Simulation summary

| Formula | Space group | System | Theory | Remark | Result |
|---|---|---|---|---|---|
| Ti2MoAl8Ni | P3m1, trigonal | - | hybrid DFT (HSE06) | - | electronic density of states near the Fermi level (within about 0.4 eV) 0.382 states/eV per atom |
| Sc2Pd2Sn | P4/mbm, tetragonal | Ga on the Sn site, 1/6 substitution | DFT (r2SCAN) | - | electronic density of states near the Fermi level (within about 0.4 eV) 0.553 states/eV per atom |
| ZrMoO4 | Cmmm, orthorhombic | neutral vacancy on the Zr sublattice, simulation box of 24 atoms | DFT (r2SCAN) | - | electronic density of states near the Fermi level (within about 0.4 eV) 0.139 states/eV per atom; spin polarization near E_F 95.66 %; net spin magnetic moment per cell 4 μ_B; max. atomic spin moment m_s 0.695 μ_B |
| SnPt4Se10 | P-3m1, trigonal | S on the Se site (site 5 of 5), 2.5% S doping | rVV10 | doubtful: differences from other cells or methods may come from unequal k-meshes, smearings or other settings | electronic density of states near the Fermi level (within about 0.4 eV) 0.258 states/eV per atom |
| Ba5Bi3 | P63/mcm | La substituting for Ba (14-fold site), 1 in 20 | DFT (r2SCAN) | - | electronic density of states near the Fermi level (within about 0.4 eV) 0.502 states/eV per atom |
| Ta3In | Pm-3n | - | rev-vdW-DF2 | - | electronic density of states near the Fermi level (within about 0.4 eV) 1.238 states/eV per atom |
| Zr2Pd4ZnAl | P-3m1, trigonal | - | DFT (PBEsol) | - | electronic density of states near the Fermi level (within about 0.4 eV) 0.580 states/eV per atom |
| LaRh2PtB | P2/m, monoclinic | Hf on the La site, 1/6 substitution | HISS | - | electronic density of states near the Fermi level (within about 0.4 eV) 0.215 states/eV per atom |
| TiN | - | - | AM05 | - | electronic density of states near the Fermi level (within about 0.4 eV) 0.401 states/eV per atom |
| A15 Nb3Au | - | - | TM | - | electronic density of states near the Fermi level (within about 0.4 eV) 1.193 states/eV per atom |
| LaNb2Ni9 | C2/m, monoclinic | - | hybrid DFT (HSE06) | - | electronic density of states near the Fermi level (within about 0.4 eV) 0.719 states/eV per atom |
| Pt6CuSb | P4/mmm, tetragonal | Co on the Pt site (next to 4 Cu and 8 Pt), 1/24 substitution | DFT (r2SCAN) | - | electronic density of states near the Fermi level (within about 0.4 eV) 0.653 states/eV per atom; spin polarization near E_F -1.93 %; max. atomic spin moment m_s 2.324 μ_B |